Calculated properties

HISS gives a threefold-coordinated C atom (Si_3≡C•) near the interface of SiO₂ on polar 4H-SiC faces (0.8 Å into the 4H-SiC from interface 2, the C face, (000-1), of 4H-SiC against SiO2, total charge 0, reaction: C• + H2 → C-H + H) (remark: one path at one site in one model; the same calculation in HSE06 missed its lab check) an Ea (forward) of 0.25 eV.